Computed values

Ga6AlN3P4 (R3m) was studied in DFT-r2SCAN, where its a-axis length equals 3.578 Å and its unit-cell edge length c equals 61.54 Å.
ordered AlP0.5As0.5 (P4/mmm, #123) was studied in MACE-MPA-0 (machine-learned potential), where its B0 equals 97 GPa.
Within DFT-r2SCAN, a (100) slab of TiNi2Al5 (I4/mmm, #139) (5.9 Å thick) is found to have an electronic density of states near the Fermi level (within about 0.2 eV) of 0.421 states/eV per atom.
A sheet of AgBrCl (Cm) (2 layers) was studied in DFT-r2SCAN (remark: doubtful), where its E_vac − EF equals 6.53 eV.
Within DFT-r2SCAN, the point defect Cl(S) in CdZn2STe2 (Imm2, #44) (1/5 substitution) is found to have an energy of substitution of 0.96 eV.
Within DFT-r2SCAN, Bi substituting for Ti in MgTiTa2O8 (C2) (1 in 4) is found to have an energy of substitution of 8.23 eV.
The point defect Li(Cu) in BaCu2Al3 (P6/mmm, #191) (1/12 substitution) was studied in DFT-r2SCAN, where its a-axis length equals 5.652 Å, its unit-cell edge length c equals 4.196 Å, its avg. dopant–NN distance (6 neighbors) equals 2.741 Å and its atomic volume change ΔΩ/Ω0 equals 0.907 %.
A (110) slab of Ag3Cu7 (P4mm, #99) (3.9 Å thick) was studied in DFT (LDA) (remark: doubtful: it includes the strain energy of another functional's geometry), where its E_surf equals 1.61 J m⁻².
Within r²SCAN+SOC, a (100) slab of TaNb2Mo5 (I4/mmm, #139) (9.0 Å thick) is found to have an electronic density of states near the Fermi level (within about 0.2 eV) of 0.733 states/eV per atom.
A (001) slab of Cu2In (Cmcm, #63) (8.5 Å thick) was studied in DFT-HSE06, where its computed energy band gap equals 0.00 eV.
A neutral Ca interstitial in Ca3Au2Ga7 (C2/m) (36-atom cell) was studied in DFT-r2SCAN, where its electronic density of states near the Fermi level (within about 0.4 eV) equals 0.313 states/eV per atom.
A (010) slab of FeCo5Al6 (Cmmm, #65) (6.0 Å thick) was studied in r²SCAN+rVV10, where its magnetic moment equals 0.48 μB/atom.
Within GFN1-xTB (tight binding), ordered PbS0.25Te0.25Se0.5 (P2_1/m, #11) is found to have a B0 of 98 GPa.
Within PBE0, Co substituting for Al in AlPS3Se (P1) (1 in 6) is found to have a computed occupied-unoccupied gap of 1.769 eV, a total spin magnetic moment of the cell of 4 Bohr magnetons and a maximum local spin moment of 2.675 Bohr magnetons.
A (110) slab of Pd4CuAl3 (P4/mmm, #123) (8.6 Å thick) was studied in DFT-PBEsol (remark: doubtful), where its electronic density of states near the Fermi level (within about 0.2 eV) equals 0.375 states/eV per atom.
Within GAM, a (001) slab of Sr3AgIn (Cmcm, #63) (11.3 Å thick) (remark: doubtful) is found to have an electronic density of states near the Fermi level (within about 0.2 eV) of 1.033 states/eV per atom.
Within PET-OMat-S (machine-learned potential), the (100) surface of YScTe (P4/nmm) (10.5 Å film) is found to have an E_surf of 0.82 J m⁻².
The point defect As(O) (site 2 of 4) in Ti3SnO8 (P2, #3) (1/16 substitution) was studied in DFT-HSE06, where its energy of substitution equals 7.99 eV.
Within PET-OMat-S (machine-learned potential), the point defect Ru(Ag)[0] in Ru2CoAgAl4 (R-3m, #166) (32-atom cell, chemical potentials of the pure elements) is found to have an energy of formation of -1.99 eV.
HfNiSi3 (Cmmm) was studied in DFT (LDA) (remark: doubtful: it includes the strain energy of another functional's geometry), where its formation energy from the elements equals -0.62 eV per atom.
Lu substituting for Sc in Heusler ScCu2Ga (Fm-3m) (1 in 8) was studied in DFT-PBEsol, where its electronic density of states near the Fermi level (within about 0.4 eV) equals 0.348 states/eV per atom.
Within r²SCAN+rVV10, the (001) surface of ScNiAl2 (Cmcm) (6.6 Å film) is found to have an E_vac − EF of 4.06 eV.
Within DFT-PBEsol, the point defect V(Rh)[0] in Rh3Co (P6_3/mmc, #194) (Co-rich case, periodic cell with 24 atoms) is found to have an energy of formation of 2.15 eV.
Within HLE17, Mg6S5Te (C222, #21) is found to have a me* of 0.33 mₑ.